Computed values

cubic diamond (C), (V_C–O_C) defect complex, net charge +1, electron spin 1/2, roughly Cs local symmetry / DFT-HSE06 (remark: may be spin-contaminated) / summed spin population Σρ(C) 0.99 electrons / summed spin population Σρ(O) 0.01 electrons